Computed values

Task: estimate the r2SCAN+rVV10+SOC result for TaF4 [I4/mmm] (-3% biaxial strain in the (001) plane, other dimensions held).
Answer: calculated E_gap 0.00 eV

Q: What does SOGGA11 give for ZnTl2SnP4 [I-42m, no. 121]?
A: The calculated E_gap is 0.00 eV.